* Ru(Me-amd)2(CO) adsorbed on Ru(0001), Me-amd: N,N'-dimethylacetamidinate: rev-vdW-DF2 total net Bader charge summed over the adsorbate atoms -0.77 e, work function shift on adsorption at 1 adsorbate per 1.59 nm² -0.84 eV, ω_max of the adsorbate (harmonic) 3035 cm-1
* Ir(acac)3 adsorbed on hydroxylated α-Al2O3(0001), with 15.3 bridging OH per nm², coverage 0.73 per nm², intact: r2SCAN+rVV10 q_ads (Bader, net) -0.02 e, VL shift upon adsorption 0.01 eV